| formula | symmetry | functional | Drude plasma energy ħΩ_p [eV] | Fermi-surface rms average of v_F [×10⁵ m/s] | ρλ [×10⁻¹⁶ Ω m²] | minimum plasma energy ħω_p [eV] | maximum plasma frequency [eV] | ρ_0λ along the best axis [×10⁻¹⁶ Ω m²] |
|---|---|---|---|---|---|---|---|---|
| Pd14AgGe | Amm2 | DFT-r2SCAN | 3.33 | 2.36 | 12.6 | 2.68 | 3.75 | 10.0 |
| Sc2GaP | Cmcm | DFT-r2SCAN | 3.07 | 3.92 | 22.1 | 1.50 | 3.87 | 14.1 |
| WMnRh6 | P4/mmm | DFT-r2SCAN | 5.45 | 4.91 | 8.72 | 4.89 | 5.70 | 8.11 |
| CeIrGeH | P-6m2 | DFT-r2SCAN | 3.85 | 3.52 | 13.7 | 1.59 | 6.28 | 5.80 |